Simulation summary

Calculations on hexagonal Ga3Ge2NiSc3 [P-62m, hexagonal] with r2SCAN meta-GGA yield an atomic volume of 16.8 Å^3/atom.